With DFT-r2SCAN, we obtain for hexagonal Co3Pd2 [P-6m2] an a of 2.644 Å and a lattice parameter c of 20.95 Å. Calculations on a Li dopant on an In site in rhombohedral InGaZnO4 [R3m] (1-in-4 replacement) with DFT-r2SCAN yield an a of 3.305 Å, a lattice parameter c of 26.01 Å and a relative change in mean atomic volume of 0.625 %. Calculations on C substituting for N in La4NS3Cl3 [P63mc] (1 in 4) with DFT-r2SCAN yield an a of 9.462 Å, a lattice parameter c of 7.053 Å, a ⟨d⟩ from the doped site to its 4 NNs of 2.401 Å and a relative change in mean atomic volume of 0.448 %. Calculations on orthorhombic Zn4S3Te [Amm2] with DFT-HSE06 yield an a of 3.967 Å, a b-axis length of 7.946 Å and a lattice parameter c of 11.21 Å. With DFT-r2SCAN, we obtain for a N dopant on an O site in tetragonal LuCu6O8 [I4/mmm] (1-in-16 replacement) an a of 6.483 Å, a lattice parameter c of 9.169 Å, a ⟨d⟩ from the doped site to its 3 NNs of 1.871 Å and a relative change in mean atomic volume of -0.155 %. Calculations on Pb substituting for In (site 1 of 2) in ScInAlN3 [P3m1] (1 in 6) with DFT-r2SCAN yield an a of 3.402 Å, a lattice parameter c of 16.32 Å, a ⟨d⟩ from the doped site to its 4 NNs of 2.267 Å and a relative change in mean atomic volume of 1.232 %. With r²SCAN+D3(BJ), we obtain for trigonal Hf2TiSe3Te3 [P3m1] an a of 3.788 Å and a lattice parameter c of 19.47 Å. With DFT-r2SCAN, we obtain for a Ga dopant on an Al site (site 2 of 3) in tetragonal La2PtPd3Al4 [P-4m2] (1-in-16 replacement) an a of 4.393 Å, a lattice parameter c of 10.19 Å, a ⟨d⟩ from the doped site to its 4 NNs of 2.576 Å and a relative change in mean atomic volume of -0.037 %. With DFT-r2SCAN, we obtain for Mn substituting for Fe in FePd6In [P4/mmm] (1 in 4) an a of 3.946 Å, a lattice parameter c of 7.825 Å, a ⟨d⟩ from the doped site to its 12 NNs of 2.760 Å and a relative change in mean atomic volume of 0.308 %. Calculations on a Pb dopant on a Ni site in hexagonal perovskite BaNiO3 (1-in-6 replacement) with DFT-HSE06 yield an a of 5.703 Å, a lattice parameter c of 4.964 Å, a ⟨d⟩ from the doped site to its 6 NNs of 2.150 Å and a relative change in mean atomic volume of 6.123 %. Calculations on tetragonal La4PdAg3 [P4/mmm] with DFT-r2SCAN yield an a of 3.766 Å and a lattice parameter c of 15.19 Å. Calculations on O substituting for N in antiperovskite Sc3InN [Pm-3m] (1 in 8) with DFT-r2SCAN yield an a of 4.452 Å, a ⟨d⟩ from the doped site to its 6 NNs of 2.251 Å and a relative change in mean atomic volume of -0.153 %. With r²SCAN+D3(BJ), we obtain for P substituting for S in AlSCl [C2/m] (1 in 12) an a of 13.64 Å, a b-axis length of 3.670 Å, a lattice parameter c of 6.439 Å, a ⟨d⟩ from the doped site to its 3 NNs of 2.331 Å and a relative change in mean atomic volume of 0.133 %. With DFT-PBEsol, we obtain for trigonal Co5Pd3 [P3m1] an a of 2.607 Å, a lattice parameter c of 16.57 Å, a D_calc of 10.45 g/cm³, a mean nearest-neighbour distance of 2.481 Å and a minimum distance between any two atoms of 2.391 Å. Calculations on a Rh dopant on a Sn site in orthorhombic SrSnO3 [Imma] (Rh doping level: 12.5%) with DFT-r2SCAN yield an a of 5.685 Å, a b-axis length of 8.044 Å, a lattice parameter c of 5.744 Å, a ⟨d⟩ from the doped site to its 6 NNs of 2.018 Å and a relative change in mean atomic volume of -0.988 %. With DFT-r2SCAN, we obtain for an Ag dopant on a Ti site in B27 TiSi (1-in-16 replacement) an a of 6.552 Å, a b-axis length of 3.639 Å, a lattice parameter c of 4.998 Å, a ⟨d⟩ from the doped site to its 7 NNs of 2.687 Å and a relative change in mean atomic volume of 1.036 %.